Calculated properties

- monoclinic ZrO2, C-on-O substitution adjacent to a Sr-on-Zr substitution, lowest formation energy configuration for each q: HSE06 (remark: not checked against measurements) variation in defect formation energy with Fermi level at the top of the valence band, charge state +2, isotropic volume change of -1.5% 255 meV, variation in defect formation energy with Fermi level at the top of the valence band, charge state +2, isotropic volume change of +1.5% -290 meV, change in defect formation energy at -2% biaxial strain in the (001) plane for charge state +2, with the Fermi level at the VBM 210 meV, change in defect formation energy at +2% biaxial strain in the (001) plane for charge state +2, with the Fermi level at the VBM -394 meV, strain-induced shift in formation energy for charge state q = +2 with E_F at the valence band maximum, uniaxial stress along [100], ε = -1% 6 meV, strain-induced shift in formation energy for charge state q = +2 with E_F at the valence band maximum, uniaxial stress along [100], ε = +1% -25 meV
- reaction CNH2* → NH2* + C* on Sc/Si-terminated ScSi(010) (axes c < a < b): harmonic transition-state theory on RPBE//rev-vdW-DF2 log10(k_f/s⁻¹) at 200 °C 6.4, log10(k_f/s⁻¹) at 300 °C 7.7, log10(k_f/s⁻¹) at 400 °C 8.6, log10 k_b (s⁻¹ per site, unit coverages) at 300 °C -0.3
- amorphous In-Ga-Zn oxide (In:Ga:Zn = 2:3:1), O atom (bonded to 2 In and 2 Zn at 1.92 to 2.15 Å), defect-free, quenched sample 8: r2SCAN with semicore states (remark: such values missed their lab check; a learned potential made the glass) oxygen-17 quadrupolar coupling C_Q -2.26 MHz
- the gas-phase reaction Ru(dmpd)2 + SiH(NH2)3 → RuH(dmpd) + Si(NH2)3(CH(C(CH2)(CH3))2), second reactant: a molecular model of a hydride on nitride; surface modeled: silicon nitride; dmpd: 2,4-dimethylpentadienyl: ωB97M-V//ωB97X-D3(BJ) (remark: not checked against measurements) ΔH_rxn at 298 K 235.2 kJ mol⁻¹, Gibbs free energy of the products relative to the reactants at 100 °C and 1 bar 215.0 kJ mol⁻¹, Gibbs free energy of the products relative to the reactants at 200 °C and 1 bar 210.3 kJ mol⁻¹, Gibbs free energy of the products relative to the reactants at 300 °C and 1 bar 205.7 kJ mol⁻¹, Gibbs free energy of the products relative to the reactants at 400 °C and 1 bar 201.2 kJ mol⁻¹
- aqueous cleavage of the B-O bond of B(OH)F-OSi(OH)3 (a cluster model of borosilicate glass) by HO2⁻ (keeping its O-O bond), explicit solvation by 3 further H2O, 1 mol dm⁻³ etchant, by an associative mechanism: r2SCAN-D4/SMD//B3LYP-D4 (remark: this method missed its lab check; the change with temperature is unreliable) log10 of the pseudo-first-order Eyring rate constant per bond in s⁻¹ at 80 °C and 1 mol/L etchant 1.5
- the aqueous cleavage of the Si-N bond of Si(NH2)F2-N(SiH3)2 (a cluster model of silicon nitride) by HF2⁻ with NH4⁺, 3 further explicit waters, etchant at 1 mol/L, its parts already together, associative path: r2SCAN-D4/SMD//B3LYP-D4 (remark: this method missed its lab check) relative Gibbs energy of intermediate 4 (adduct, 25 °C, separated reactants taken as zero) -49.1 kJ mol⁻¹, relative Gibbs energy of transition state 5 (Si–N scission, 25 °C, separated reactants = 0) -36.9 kJ mol⁻¹, G(product complex) − G(separated reactants) at 25 °C -110.5 kJ mol⁻¹
- amorphous HfO2 with 6.7 F per nm², surface Hf atom (bonded to 3 O and 3 F, and to P of the adsorbate; 2.7 Å below the adsorbate-free surface's top heavy atom) beside intact adsorbed PH3, coverage 0.84 per nm²: PBEsol ΔSCF on r2SCAN+rVV10 geometries (remark: its lab check passed, but had no case like this; one small patch, and a learned potential made the glass; the surface is metastable, as it has a lower form; a bond of the surface opens; less sure for a transition metal in a compound) Hf 4f7/2 CLS relative to the substrate component 0.56 eV
- an extra N atom in amorphous TiN, in one cell, at the highest saddle of the easiest endless path, with nearby atoms N 1.72, Ti 1.92, Ti 2.04, Ti 2.14 Å away, without zero-point energy: r2SCAN (remark: not checked against measurements; a most stable site has a host atom moved to another place, and a lower one may have been missed; exchange with the host's own atoms wasn't searched, and may be easier; for H in metallic glasses such barriers are mostly above the measured ones; a learned potential made the glass) E_a,diff 3.37 eV
- MoSi2(s) formation via MoCl5(g) + 13/3 SiH3Cl(g) → MoSi2(s) + 7/3 SiCl4(g) + 13/2 H2(g): CCSD(T) with measured sublimation enthalpies and rev-vdW-DF2's formation energy of the solid ΔH_r at 298 K -7.09 eV
- H-covered Ge(001)-2×1, strained by −1.5% in its plane, reaction H* + H* → H2(g) (recombinative desorption) at neighbouring atoms of two dimers in one row (Ge-H and Ge-H), 2.48 nm² cell: transition-state theory on HSE06-D3(BJ)//r2SCAN+rVV10 (remark: r2SCAN+rVV10 missed its lab check on barriers) log10 of the rate constant in s⁻¹ at 300 °C -0.5, log10 of the rate constant in s⁻¹ at 400 °C 1.7, log10 of the rate constant in s⁻¹ at 500 °C 3.4
- 4H-SiC, F-on-C substitution adjacent to a Ti-on-Si substitution, 4H polytype, charge 0, spin 1/2, on the hexagonal site of Si and the quasi-cubic site of C, about Cs symmetry, nucleus: C with 4 Si at 1.85 to 1.89 Å, 3.53 Å from the atom with the most spin, mean of 2 alike: HSE06 smallest-magnitude principal value of the ¹³C hyperfine tensor 7.86 MHz, intermediate-magnitude principal value of the ¹³C hyperfine tensor 8.20 MHz, largest-magnitude principal value of the ¹³C hyperfine tensor 13.8 MHz, core contribution to A_iso(¹³C) -1.47 MHz
- initially bare TiN(100), after adsorbing 8.4 I per nm², reaction I(g) → I(surface), 0.71 nm² cell: r2SCAN+rVV10 (remark: not checked against measurements) mean differential reaction energy over the range from zero to this coverage -2.39 eV
- a free-standing (111) film of 6 cation layers cut from monoclinic (P21/c) Hf0.5Zr0.5O2, Hf and Zr in alternate planes, bare, doped with 1 La for Hf and 1 interstitial H per 49 Å² cell, dopants in the outermost cation layer: PBEsol on r2SCAN+rVV10 geometries (remark: the same calculation in r2SCAN+rVV10 missed its lab check) segregation energy E_seg relative to the centre of the film (negative if favourable) -2.496 eV per La
- ZnO (P63mc) with Mn on 1.39% of the Zn sites (5.9×10²⁰ cm⁻³), periodic array of neutral dopants, at the undoped r2SCAN lattice, no spin-orbit coupling: LAK on r2SCAN geometries (remark: not checked against measurements) zone-folding-corrected conduction-band group velocity relative to the undoped band's, at the Fermi level that one electron per dopant would give 1, conduction-band unfolding weight at the nominal Fermi energy for one electron per impurity 100 %, Mn character of the conduction band at the Fermi level corresponding to one electron per dopant 0.7 %, host CB weight on the substitution site before doping (at E_F for one electron per dopant) 0.7 %
- 2H-MoSe2, Pd-on-Mo substitution: DD-RSH-CAM (remark: less sure for a partly filled d or f shell; a charge may not be stable) (−1/−2) defect level above the top of the valence band 1.21 eV, (−1/−2) defect level below the bottom of the conduction band 0.17 eV
- cubic Y2O3 (#206), diffusion of the La_Y-V_Y complex, path: the lowest for long-range travel, charge -3: r2SCAN (remark: a rival form or path lies close; not checked against measurements) activation volume for migration (positive when the barrier increases with pressure) -0.8 Å^3, strain derivative of the migration barrier for biaxial strain in the (001) plane (tensile positive), minimum over orientations -132 meV/%, maximum ∂E_m/∂ε_biax over orientations, (001) plane, tensile strain positive 142 meV/%, min. dE_m/dε over orientations (uniaxial stress ∥ [110], tensile ε > 0) -144 meV/%, largest (most positive) strain coefficient of the migration energy among orientations, under uniaxial tension along [110] 92 meV/%
- P on W's site in amorphous WN, mean over sites: PBEsol on r2SCAN geometries (remark: not checked against measurements; a learned potential made the glass; only 1 site gave a value; sites were chosen for an easy hop of the host's atom) binding energy to a neighboring W vacancy (positive = attractive) -0.03 eV, vacancy-mechanism activation energy referenced to W self-diffusion, ΔE_m − E_b with E_b positive for attraction -1.50 eV
- W2C (P-31m), V on W's site, rich limits set by the pure elements or spontaneous vacancies, ignoring other compounds: optB86b-vdW on r2SCAN geometries (remark: not checked against measurements) V impurity formation energy in the W-rich limit, referenced to bulk V -1.04 eV, V impurity formation energy in the C-rich limit, referenced to bulk V -1.12 eV
- wurtzite AlN, Zn-on-Al substitution adjacent to the Al vacancy, M_tot = 3 μ_B at q = +1, M_tot = 2 μ_B at q = 0: HISS (remark: the same atoms are lower as another defect; the spin is unsure; may be a broken-symmetry spin state; such values missed their lab check) emission bandwidth at 0 K for electron capture by a center of charge +1 0.52 eV
- a-In-Zn-O (cation ratio In:Zn = 1:2), H on metal at an O vacancy holding one H (charge +1): HSE06 on r2SCAN geometries (remark: such values missed their lab check, which had only other elements; a learned potential made the glass; some sites include a lasting rearrangement of the glass) ²H C_Q magnitude (mean of 21 sites) 0.049 MHz, smallest absolute ²H quadrupole coupling constant C_Q among 21 sites 0.030 MHz, upper end of the range of ²H C_Q magnitudes at 21 sites 0.066 MHz, ²H NQCC (C_Q) magnitude scatter (1σ, N = 21 sites) 0.010 MHz, mean ²H abs(C_Q), 4 sites bonded to 1 In and 1 Zn 0.048 MHz, mean ²H abs(C_Q), 4 sites bonded to 1 In and 2 Zn 0.042 MHz
- an O vacancy with added H near the interface of amorphous HfO2 on amorphous Al2O3, 1.9 Å into the amorphous Al2O3 from interface 1: HISS (remark: one site in one model; not checked against measurements) binding energy with respect to atomic H (positive = exothermic binding), q = +1 → +1 3.99 eV, binding energy of H relative to a free H atom (positive if bound), Fermi level at the CBM of amorphous HfO2 1.77 eV
- the reaction HCOOH* → CHOH* + O* on Ru(0001) precovered with 1.3 hfac per nm², 1.59 nm² cell, hfac: hexafluoroacetylacetonate: rev-vdW-DF2 (remark: this method missed its lab check on clean surfaces' barriers; any barrier to entering the layer is left out) apparent activation barrier, referenced to the gas-phase reactant -0.21 eV
- α-cristobalite SiO2(101) with 4.9 single silanols per nm², band of the C-H stretch of CH bonded to two C and Hf (5 modes per cell) at the reacting site after the step O-Hf(C5H5)(NMe2)(OH)* + H2O → O-Hf(C5H5)(OH)2* + HNMe2 (earlier: HfCp(NMe2)3 binds at O-H and loses NMe2 as HNMe2, then H2O replaces the grafted group's NMe2 with OH, releasing HNMe2), 1.6 nm² cell: rev-vdW-DF2 (remark: such values missed their lab check in r2SCAN+rVV10; the product may have lower forms) intensity-weighted mean harmonic frequency 3132 cm-1
- MgZnO2 (Pmc21) with 6.25% of the Mg sites occupied by Ce (1.3×10²¹ cm⁻³), ordered-alloy model without spin-orbit coupling, periodic arrangement of neutral dopant atoms, undoped bulk r2SCAN cell dimensions: HSE06 on r2SCAN geometries (remark: not checked against measurements) VBM energy of the doped crystal relative to the pristine VBM, after alignment at the host cores -0.062 eV, unfolded spectral weight of the valence band maximum 93 %, projection of the VBM state onto Ce 0.2 %, CBM shift upon doping, with host-core alignment -0.169 eV, unfolded weight at the conduction band edge E_c 95 %, Ce contribution to the conduction band minimum 2.5 %